DFT results

[HSE06 hybrid DFT] Cu6SnO8 (Fm-3m, No. 225), neutral native Cu interstitial, 30-atom cell, chemical potentials of the pure elements (remark: doubtful: it includes the strain energy of another functional's geometry): E_form = 2.1 eV
[HSE06 hybrid DFT] Pd6NiAg (P4/mmm, No. 123), neutral Ag vacancy, 32-atom cell, chemical potentials of the pure elements (remark: doubtful: it includes the strain energy of another functional's geometry): E_form = 1.3 eV
[r2SCAN meta-GGA] SrAsH (R3m, No. 160), neutral H vacancy, 48-atom cell, chemical potentials of the pure elements: E_form = 0.7 eV
[HSE06 hybrid DFT] Zr2Co2Au (P4/mbm, No. 127), neutral Zr vacancy, 30-atom cell, chemical potentials of the pure elements (remark: doubtful: it includes the strain energy of another functional's geometry): E_form = -3.6 eV
[MACE-MPA-0 (machine-learned potential)] La2AgSi3 (P-6m2, No. 187), neutral interstitial O atom, 24-atom cell, chemical potentials of the pure elements: E_form = -4.0 eV
[BEEF-vdW] Ni3AuSb8 (R-3, No. 148), neutral Sb antisite on the Ni site, 48-atom cell, chemical potentials of the pure elements (remark: doubtful: it includes the strain energy of another functional's geometry): E_form = 2.1 eV
[HSE06 hybrid DFT] RhCu5 (R32), neutral Cu vacancy (next to 10 Cu and 2 Rh), 24-atom cell, Cu-rich (remark: doubtful: it includes the strain energy of another functional's geometry): E_form = 1.0 eV
[optB88-vdW] Zr4CuP (P4/mcc, No. 124), neutral Cu vacancy, 24-atom cell, chemical potentials of the pure elements (remark: doubtful: it includes the strain energy of another functional's geometry): E_form = 1.4 eV